Calculated properties

[PBEsol+D3(BJ)] SnCdZnSe3 [Imm2]: theoretical lowest direct bandgap = 0.723 eV